DFT results

Within PBEsol on r2SCAN+rVV10 geometries, bulk monoclinic (P21/c) HfO2 (clamped to the polar phase's lattice in its (001) plane, twofold axis a along the polar phase's long axis) (remark: not checked against measurements) is found to have an energy relative to the polar phase at that lattice of -53 meV per formula unit.